[r2SCAN+U] distorted infinite-layer CaFeO2: electron effective mass mn* (density of states) = 0.57 mₑ, effective conduction band density of states (300 K) = 1.1e+19 cm⁻³, energy separation to the next conduction band of the same spin = 0.72 eV, hole eff. mass = 3.7 mₑ, effective hole mass for density of states calculations = 8.4 mₑ, NV (300 K) = 6.1e+20 cm⁻³
[r2SCAN meta-GGA] B6 Os1 Tb2 (Pbam): elastic shear modulus = 197 GPa, E = 453 GPa, lateral contraction ratio ν = 0.15, crystallographic density Dx = 9.79 g/cc, B = 216 GPa, universal elastic anisotropy index = 0.05
[r2SCAN+rVV10] C6H14O9 (C2/c): elastic constant C46 = 3.9 GPa
[r2SCAN meta-GGA] SrNiCuGa (R3m): optical absorption per unit volume of a small spherical particle in water between 400 and 700 nm = 29 μm²/μm³, optical absorption per unit volume of a small spherical particle in water between 700 and 1350 nm = 5.9 μm²/μm³
[r2SCAN meta-GGA] Hf4InSnB2 (P-6m2): R(450 nm) = 43 %, R(550 nm) = 45 %, R(633 nm) = 49 %, R(650 nm) = 50 %
[r2SCAN meta-GGA] Ge1 Mo1 O6 Sn1 (P42nm): largest magnetic moment from the spin density integrated over an atomic sphere = 1.06 μB, stabilization energy of the best altermagnetic state over the best competing magnetic state = -6.0 meV per magnetic atom
[r2SCAN meta-GGA] F1 Ga1 O4 S1 (C2/c): elastic constant C44 = 38.2 GPa, elastic constant C55 = 81.9 GPa, elastic constant C66 = 54.4 GPa, elastic constant C15 = -36.5 GPa, elastic constant C25 = 7.3 GPa, elastic constant C35 = 11.2 GPa
[r2SCAN+U] Ba1 Cr1 O4 Sr1 (P21/m): formation energy = -2.74 eV atom⁻¹